First-principles data

compound	case	theory	remark	Voronoi atomic spin population ρ [electrons]
4H-SiC	boron–magnesium defect pair (B_C–Mg_Si), 4H polytype, charge 0, spin 1/2, on the hexagonal site of Si and the quasi-cubic site of C, about C1 symmetry, nucleus: Si with 4 C at 1.86 to 1.89 Å, 1.86 Å from the atom with the most spin, the higher in isotropic coupling's size of 2 such	DD-PBE0 on HSE06 geometries	this charge is never the stable one	0.005
ferroelectric orthorhombic HfO2	zirconium–oxygen defect pair (Zr_Hf–O_i), charge -1, spin 1/2, about C1 symmetry, nucleus: Hf with 8 O at 2.02 to 2.88 Å, 2.88 Å from the atom with the most spin	PBEsol on HSE06 geometries	this charge is never the stable one; the electron may be partly the host's own	-0.006